Simulation summary

At the r2SCAN level, tetragonal B2NP (space group P-4m2) (remark: without LO-TO splitting) shows an ω_max(Γ) of 988 cm^-1. At the PBEsol level, orthorhombic AlNbO4 (space group Pnc2) (+0.8% uniaxial strain along [100]) (remark: without LO-TO splitting) shows an ω_max(Γ) of 862 cm^-1. At the PBEsol level, SrAuZn2Sn (space group Imm2) (remark: without LO-TO splitting) shows an ω_max(Γ) of 192 cm^-1. According to r2SCAN, orthorhombic BaScAgS2Se (space group Cmcm) (at 3 GPa) (remark: without LO-TO splitting) has an ω_max(Γ) of 318 cm^-1. At the PBEsol level, rhombohedral CdSiN2 (space group R-3m) (on the lattice of CdCN2) (remark: without LO-TO splitting) shows an ω_max(Γ) of 1363 cm^-1. According to MACE-MPA-0 (machine-learned potential), orthorhombic Ca2NiPtGa (space group Imm2) (at 3 GPa) (remark: without LO-TO splitting) has an ω_max(Γ) of 207 cm^-1. According to SevenNet-0 (machine-learned potential), orthorhombic Ti4NiAg (space group Cmmm) (remark: without LO-TO splitting) has an ω_max(Γ) of 242 cm^-1. According to r2SCAN, monoclinic Sr2TaNbF14 (space group Pm) (remark: without LO-TO splitting) has an ω_max(Γ) of 659 cm^-1.